DFT results

The ligand transfer F* + AlCl(CH3)2 → CH3* + AlFCl(CH3), which hands CH3 to a top Zn atom (originally bonded to 4 F and 1 O) on fluorinated ZnO(10-10) in the wurtzite structure, 11.9×10¹⁴ F/cm² (in-plane supercell area: 1.34 nm2) was studied in r²SCAN+rVV10 (remark: the surface is metastable, as it has a lower form), where its r(C-Zn) at the TS, bond formed equals 1.96 Å, its r(Al-F) at the TS, bond formed equals 1.71 Å, its aluminum-carbon distance in the transition-state geometry, for the bond that breaks equals 2.72 Å, its r‡(F-Zn), shorter of two cleaved bonds equals 1.94 Å, its F–Zn distance at the saddle point, longer of two bonds broken by the reaction equals 3.37 Å and its ω_imag at the TS, lower bound on its absolute value equals 99 1/cm.